Computed values

formula & space group & method & lattice constant a [Å] & lattice constant c [Å] & density [g/cm³] & mean distance to the nearest neighbour [Å] \\
\hline
rhombohedral Cd₂SnGeO₆ & R3, rhombohedral & PBEsol & 5.405 & 13.45 & 7.500 & 1.986 \\